NaBiS$_2$ (sodium bismuth disulfide) in #166, (11-20) surface plane, 6.0 Å film by HSE06@PBE => ionization potential 4.85 eV
ThOSe in P4/nmm, (100) surface, 8.0 Å film by HSE06 => ionization potential 5.10 eV
2H-molybdenum(IV) telluride in #194, atomically thin sheet, 2 layers by r2SCAN => ionization potential 4.95 eV [observed: MoTe2 (P63/mmc): ionisation energy 4.9 eV ((0001) face, photoemission)]
PbCdTe$_2$ in #160, atomically thin sheet, 3 layers by LDA (remark: doubtful) => ionization potential 4.82 eV